| crystal | case | functional | remark | adsorption energy (negative if bound) [eV] |
|---|---|---|---|---|
| SiMe3(NMe2) adsorbed on bare monoclinic HfO2(-111) | intact molecule, surface coverage 0.76 nm^-2 | RPBE-D3//r²SCAN+rVV10 | not checked against measurements | -1.19 |